Calculated properties

Formula, Space group, Functional, Formation energy [eV/atom]
RhZrSbSe₅, "P1̄, #2", r²SCAN+rVV10, -0.75
SrCuS2O6, P-1, DFT (r2SCAN), -1.76
Zn₃FeO₄, "Pmn2₁, #31", r²SCAN+U, -1.61
MgThN₂, "Pnma, #62", DFT (r2SCAN), -1.46
CoPdGe, "Pnma, #62", DFT (r2SCAN), -0.20
Fe6CoPt, Pm-3, DFT (r2SCAN), -0.10
Ag₂Ta₂Se₅, "P2₁/m, #11", r²SCAN+rVV10, -0.58
Be3Sb2P4, P-1, r²SCAN+rVV10, -0.23
Co₃In₃P₄, "Fm3̄m, #225", r²SCAN+rVV10, -0.12
MgMn₂Rh₂P₄, "P2₁/m, #11", r²SCAN+rVV10, -0.62
technetium dinitride, "P2₁/c, #14", DFT (r2SCAN), 0.09
Ni₈Sn, "I4/mmm, #139", DFT (PBEsol), -0.06